First-principles data

Q: What does r²SCAN+rVV10 give for the (0001) facet of InAsTe₃ (R3m, #160)?
A: The surface energy γ is 0.15 J/m^2.

Task: estimate the vdW-DF-cx result for InSiSe₃ (P-31m, #162).
Answer: V/N 24.6 Å³/atom

Task: estimate the G0W0@r²SCAN result for Sc2OsZn (P4/mmm).
Answer: hot-electron lifetime at 2 eV (G0W0) 10.1 fs, λ_IMFP of electrons at an energy of 2 eV (G0W0) 2.9 nm, λ_IMFP of electrons at an energy of 5 eV (G0W0) 0.5 nm, hot-hole lifetime at 2 eV (G0W0) 6.5 fs and G0W0 hole inelastic mean free path at 2 eV 1.8 nm

Q: What does r2SCAN give for ordered Hf₀.₂₅Ti₀.₇₅O₂ (P-1, #2)?
A: The theoretical density is 6.09 g/cm^3, the decomposition energy (negative if stable) is 50 meV/atom and the energy of cohesion is 6.99 eV/atom.

Q: What does r²SCAN+rVV10, with independent particles give for BiNiSe (P2₁3, #198)?
A: The k_film(193 nm) is 1.99 and the film n at 193 nm is 1.58.

Task: estimate the Ziman's formula (on r²SCAN's electron-phonon coupling, with PBEsol's spin-orbit correction) result for YOs₂SiC (Cmcm, #63).
Answer: relative increase in electron-phonon resistivity with temperature at 300 K in r²SCAN (spin-orbit correction included, if any) 0.390 % per K

Task: estimate the r2SCAN result for the (10-10) facet of ScHfSn (P6₃/mmc, #194).
Answer: surface energy γ 1.32 J/m^2

Q: What does r2SCAN give for the (110) facet of Zr₂Si (I4/mcm, #140)?
A: The surface energy γ is 2.32 J/m^2.

Q: What does Boltzmann equation in r²SCAN give for ZnAlAsSe (R3m, #160)?
A: The Wigner coherence term as a fraction of the total lattice thermal conductivity at 300 K (r2SCAN, Boltzmann transport) is 0.32 %, the max/min LTC anisotropy at 300 K (DFT-r2SCAN + BTE) is 1.21, the smallest eigenvalue of the κL tensor at 300 K (r2SCAN-BTE) is 15.99 W m-1 K-1, the mean fractional phonon linewidth at T = 300 K from r²SCAN Boltzmann transport calculations is 0.67 % and the isotropic average of the lattice thermal conductivity at 300 K at the r2SCAN level is 18.2 W m-1 K-1.

Q: What does r2SCAN give for Ba2YInTe5 (Cmc21) (gap: HSE06, wavelength: 750, thickness: 500)?
A: The calculated Kane parameter Ep for the transition across the lowest direct bandgap is 0.57 eV.

Q: What does Eliashberg theory (on r²SCAN's linear response, with PBEsol's spin-orbit correction) give for WSn₂ (Fddd, #70)?
A: The Sommerfeld coefficient γ (r2SCAN, SOC-corrected where applicable) is 3.79 mJ/(mol K²), the anisotropic Eliashberg Tc (r2SCAN, with any spin-orbit correction) is 0.1 K, the λ is 0.31, the Tc (iso. Eliashberg, r2SCAN, incl. any SOC correction) is 0.0 K, the electron–phonon coupling constant times mean square phonon energy (r2SCAN, including any spin–orbit correction) is 73 meV² and the electron-phonon-coupling-weighted log-average phonon energy is 13.9 meV.

Task: estimate the harmonic phonons (r²SCAN+U, with PBEsol+U's Born charges) result for α-Cu₃V₂O₈ (P-1, #2) (element: O).
Answer: lowest optical phonon frequency at Γ from r2SCAN+U (negative if imaginary) 64 1/cm, ω_max(Γ) (r2SCAN+U, no LO-TO splitting) 916 1/cm, wavenumber of the softest cell-doubling mode from r²SCAN+U (negative when imaginary) 51 1/cm, largest imaginary phonon frequency (r2SCAN+U, reported as negative, 0 if none) 0 1/cm, phonon ω_max (r2SCAN+U) 966 1/cm and average phonon frequency (r2SCAN+U) 381 1/cm

Task: estimate the r²SCAN+rVV10 result for wurtzite ZnSe (P6₃mc, #186).
Answer: theoretical density 5.34 g/cm^3, decomposition energy (negative if stable) -490 meV/atom and energy of cohesion 3.02 eV/atom
In the lab, ZnSe (P63mc) shows a density of 5.26 g/cm³ (wurtzite, 300 K). In the lab, ZnSe (phase not stated) shows a cohesive energy of 125 kcal/mol (four-coordinate structure).

Task: estimate the strained cells' levels (r²SCAN, without spin-orbit coupling) result for La(CN₂)Br (P2₁/m, #11).
Answer: deformation potential constant E1 for electrons 1.8 eV

Task: estimate the r2SCAN result for BaLaCuS₃ (Pnma, #62).
Answer: theoretical density 5.07 g/cm^3, decomposition energy (negative if stable) -49 meV/atom and energy of cohesion 5.12 eV/atom

Q: What does r²SCANh give for LuBiO3 (R3c)?
A: The V/N is 15.3 Å³/atom.